Calculated properties

- ZrSiO<sub>4</sub> (No. 65): DFT-PBEsol computed smallest direct gap 1.365 eV